{"formula": "Ruddlesden-Popper phase Sr₃Ti₂O₇ with 2 Pb substituted for Sr in a cell of 2 formula units", "case": "lowest arrangement found, stress-free, space group P-1, the ideal Ruddlesden-Popper cell's axes a ≤ b, single domain at 0 K and fixed strain", "xc": "DFT (PBEsol)", "remark": "the same calculation in r2SCAN+rVV10 missed its lab check", "effective dielectric constant along the a axis over a ±1 MV/cm field range": 140, "P_ind along a at 1 MV/cm [μC/cm²]": 12.35, "dielectric energy density under a field of 1 MV/cm applied along a [J/cm³]": 5.34}
{"formula": "amorphous In-Ga-Zn-O (In:Ga:Zn = 2:1:2)", "case": "In atom (neighbours O at 2.14, 2.21, 2.24, 2.26 and 2.26 Å; nearest metal Zn at 2.95 Å; 4.81 Å from the defect) at an O vacancy holding one H (charge 0; as H on metal; the missing O was bonded to 3 In and 1 Ga; nearest metals Ga at 1.8 Å, In at 2.4 Å, In at 2.5 Å, In at 2.6 Å and Ga at 3.4 Å)", "xc": "LAK on r²SCAN geometries", "remark": "a learned potential made the glass; it may ionize in a larger cell; this form is never the stable one in HSE06", "site-projected s spin magnetisation (PAW sphere) [electrons]": 0.001, "p component of the local spin magnetization in the PAW sphere [electrons]": 0.001, "local d spin magnetization in the PAW sphere [electrons]": 0.000}
{"formula": "SiCl₄ adsorbed on silicon (100)-(2×1) terminated with one F per dimer atom", "case": "coverage 0.85 per nm², intact", "xc": "rev-vdW-DF2//r²SCAN+rVV10", "remark": "not checked against measurements", "energy of adsorption, negative when adsorption is favorable [eV]": -0.24}
{"formula": "InGaZnO₄ in a low-density amorphous state at 5.24 g/cm³", "case": "O atom (neighbours Zn at 1.97 Å (which has 4 O), In at 2.04 Å (5 O), In at 2.05 Å (3 O); 5.2 Å from the defect) at an O vacancy holding one H (charge 0; as H on metal; the missing O was bonded to 2 Ga and 2 Zn; nearest metals Ga at 1.7 Å, Zn at 2.5 Å, Ga at 2.9 Å, In at 3.3 Å and Zn at 3.5 Å)", "xc": "LAK on r²SCAN geometries", "remark": "a learned potential made the glass; this form is never the stable one in HSE06", "site-projected s spin magnetisation (PAW sphere) [electrons]": 0.008, "p component of the local spin magnetization in the PAW sphere [electrons]": 0.071}